Simulation summary

formula	space group	case	method	remark	result
hexagonal gallium(III) nitride	-	substitutional Be on the Ga site next to substitutional O on the N site, charge state 0, C_3v symmetry	RPBE at r2SCAN's lattice	-	mean distance from Be to 3 N neighbours (for the defect's Be) 1.745 Å; mean distance from O to 3 Ga neighbours (for the defect's O) 1.995 Å
non-crystalline InGaZnO₄ formed by cooling at 270 kelvin per picosecond	-	O atom (bonded to 2 In and 1 Zn at 1.86 to 2.06 Å), melt-quench model no. 4, without defects	HSE06 on r2SCAN geometries	such values missed their lab check; a learned potential made the glass	quadrupole coupling C_Q of ¹⁷O 5.60 MHz
gas-phase reaction BCl(NMe2)2 → B(NMe2)2 + Cl	-	-	ωB97M(2)//PBE0-D3(BJ)	not checked against measurements	bond dissociation enthalpy at 298 K 511.2 kJ/mol
isolated neutral H–Lu diatomic system	-	pair potential normalized to the Coulomb repulsion of the bare nuclei, lowest electronic state obtained	scalar-relativistic r2SCAN	not checked against measurements	screening function (1.3 Å apart) 0.000203; screening function (1.4 Å apart) -0.00155; screening function (1.5 Å apart) -0.00292
Cl_i defect in amorphous In-Ga-Zn oxide, cation ratio In:Ga:Zn = 2:2:1	-	at a site where it rests at charge -1 as a chloride ion, with Cl bonded to In at 2.60 Å, In at 2.61 Å, In at 2.65 Å, In at 2.86 Å, Fermi level at the conduction band minimum, against ½Cl2	HSE06 (relaxed in HSE06)	a learned potential made the glass; not checked against measurements; one site in one model	formation energy (charge -1) -0.88 eV
the reaction CH3* → CH2* + H* on Al-terminated RuAl(100)	-	-	harmonic transition-state theory on r2SCAN+rVV10//rev-vdW-DF2	the same calculation in rev-vdW-DF2 missed its lab check on barriers	log10 of the forward rate constant in s⁻¹ (200 °C) -7.7; log10 of the forward rate constant in s⁻¹ (300 °C) -4.3; log10 of the forward rate constant in s⁻¹ (400 °C) -1.8; log10 of the backward rate constant in s⁻¹ (300 °C, per site at unit coverages) 4.8
the reaction CH3NCCH2* + O* → CH3NCCH* + OH* on Ru(10-11)	-	-	harmonic transition-state theory on optB88-vdW//rev-vdW-DF2	the same calculation in rev-vdW-DF2 missed its lab check on barriers	log10 of the forward rate constant in s⁻¹ (200 °C, per site at unit coverages) -1.7; log10 of the forward rate constant in s⁻¹ (300 °C, per site at unit coverages) 0.9; log10 of the forward rate constant in s⁻¹ (400 °C, per site at unit coverages) 2.7; log10 of the backward rate constant in s⁻¹ (300 °C, per site at unit coverages) 3.4
bare, unpassivated (101̄0) AlN	-	C atom (in CF; bonded to F, and to N and Al of the surface) of reacted CF2 (split into CF (on Al and N) and F (on Al)), surface concentration Γ = 1.08 nm⁻²	PBEsol ΔSCF on r2SCAN+rVV10 geometries	its lab check passed, but had no case like this; other products may be lower; less sure, as electrons probably drifted into a level that the hole pulls down	core-level C 1s binding energy (from the vacuum level of the adsorbate-free surface, calibrated to one measured line) 291.86 eV
gas-phase ion-pair formation e⁻ + GeMe2(OMe) → GeMe(OMe)⁺ + CH3⁻ + e⁻	-	-	PBE0-D3(BJ)//ωB97X-D3(BJ)	not checked against measurements	thermochemical threshold energy at 0 K 9.80 eV
TiN	Fm-3m	Mo migration by the vacancy mechanism, on Ti's site, paired with a vacancy of Ti	PBEsol on r2SCAN geometries	the same calculation in r2SCAN missed its lab check	activation energy of diffusion at a fixed vacancy concentration 4.30 eV
hydroxylated monoclinic ZrO2(-111), with 4.5 bridging OH per nm²	-	tetrakis(dimethylamido)zirconium adsorbed on a full inhibitor layer of bis(dimethylamino)dimethylsilane (bound by SiMe2(NMe2)2 + H* → SiC4H12N* + C2H7N; 2.3 per nm²), 1.33 nm² cell	ωB97M-V//r2SCAN+rVV10	not checked against measurements; the reference layer relaxed to a lower form	molecular adsorption energy (negative if bound) -0.70 eV
ceria (CeO2)	Fm-3m	As on O's site	DFT-r2SCAN	-	Bader charge of the As atom (defect charge +7) 2.69 e; Bader charge of the As atom (defect charge +5) 1.71 e; Bader charge of the As atom (defect charge +3) 0.94 e; Bader charge of the As atom (defect charge +1) 0.16 e
Cu(100) (clean surface)	-	ordered monolayer of the phosphonic acid C10H6F17O3P (R-PO(OH)2 → RPO3H* + ½ H2, R = 1H,1H,2H,2H-perfluorodecyl), coverage 2.25 molecules nm⁻², 1 per surface cell	rev-vdW-DF2	not checked against measurements	reaction energy per molecule (from the uncoated surface and the gas, negative if favourable) -2.08 eV; reaction energy per area (from the uncoated surface and the gas, negative if favourable) -4.7 eV/nm²; work function of the uncoated surface 4.81 eV
wurtzite GaN doped with 8.33% Y on the cation sites	-	(0001) thin film under 0% biaxial strain, one quasirandom Ga₄₄Y₄N₄₈ supercell	r2SCAN+rVV10	not checked against measurements	lattice constant a 3.232 Å; lattice constant c 5.211 Å
amorphous In-Ga-O (In:Ga = 1:5) containing one interstitial O₂ molecule	-	EF = E_CBM, with respect to O₂(g), site bordering a void, geometry at charge 0: spin-triplet O₂, both O atoms without metal bonds	HSE06 (relaxed in HSE06)	a learned potential made the glass; not checked against measurements, and a related check on crystals missed; without dispersion; one site in one model; includes a lasting rearrangement of the glass	formation energy (charge -2) -0.93 eV
H/bcc-W(110) (7.9 atoms nm⁻², randomly deposited, then annealed)	-	configurational average (2 samples), supercell area A = 114 Å²	LAK + Boltzmann transport	the same calculation in r2SCAN missed its lab check	diffuseness 1 - p of electron scattering (share of drift momentum lost, 0 if specular) 0.205; added resistivity times thickness per surface of a thick film (averaged over current directions) 3.35 μΩ cm nm; added resistivity times thickness per surface of a thick film (current along [001]) 3.76 μΩ cm nm; added resistivity times thickness per surface of a thick film (current along [1-10]) 2.95 μΩ cm nm